When NaGeBO₃ (#173) is calculated with HSE, the magnetization M is 0.00 Bohr magnetons per atom.